CoNi6Al [Fm-3m] | DFT-r2SCAN | total magnetic moment per atom: 0.67 Bohr magnetons per atom
ferruccite (NaBF4) [Cmcm] | r2SCAN+rVV10 | total magnetic moment per atom: 0.00 Bohr magnetons per atom